{"compound": "RuSi", "space_group": "Pm-3m", "system": "dissolved Os, rich limits set by the pure elements or spontaneous vacancies, ignoring other compounds", "method": "r²SCAN", "remark": "this method missed its lab check; this route is in doubt", "equilibrium activation energy for diffusion by the Ru vacancy mechanism, relative to its most stable site (Ru-rich limit) [eV]": 5.69, "Q (V_Ru mechanism, equilibrium, Si-rich, from the most stable site) [eV]": 5.42}